the reaction CH3C(O)CHCCHC* + O* → CH2C(O)CHCCHC* + OH* on Ru(0001)
functional: harmonic transition-state theory on RPBE//rev-vdW-DF2
remark: the barrier may be too low, as DFT didn't follow the whole path
log₁₀(k_1/s⁻¹), forward step, per site with θ = 1 for each adsorbed reactant, T = 200 °C: -2.3
log₁₀(k_1/s⁻¹), forward step, per site with θ = 1 for each adsorbed reactant, T = 300 °C: 0.3
log₁₀(k_1/s⁻¹), forward step, per site with θ = 1 for each adsorbed reactant, T = 400 °C: 2.1
300 °C reverse rate constant per site at unit coverages, log10(k/s⁻¹): 5.4

(111)-oriented silicon in which every top surface atom carries one H atom, etch step (*Si)GeHCl2 + HF(g) + H2O(g) → *SiH + GeHCl2F(g) + H2O(g) (HF breaking the last Ge-Si back bond, with H2O as the proton's relay), lateral cell size: 1.15 nm²
functional: transition-state theory on HSE06-D3(BJ)//r²SCAN+rVV10 with a ωB97M-V cluster correction
remark: r2SCAN+rVV10 missed its lab check on barriers
log10 k (k in s⁻¹, reaction from the adsorbed state, 25 °C): -27.1
log10 k (k in s⁻¹, reaction from the adsorbed state, 250 °C): -10.9
log10 k (k in s⁻¹, reaction from the adsorbed state, 600 °C): -2.2